Calculated properties

At the DFT (PBEsol) level, InAlPAs in R3m shows a lattice constant a of 4.075 Å, a lattice constant c of 20.10 Å, a density of 4.270 g/cm³, a mean distance to the nearest neighbour of 2.472 Å, a shortest distance from In to its first shell of neighbours of 2.550 Å and a longest distance from In to its first shell of neighbours of 2.567 Å.
At the WC level, Pt4B3 in C2/c shows a density of states within about 0.4 eV of the Fermi level of 0.230 states/eV per atom.